VTc2Ge (Fm-3m), (311) surface; r2SCAN+rVV10; surface energy per unit area: 3.05 J m-2
Pt2Ge (P-3), (11-21) surface; r2SCAN; surface energy per unit area: 1.31 J m-2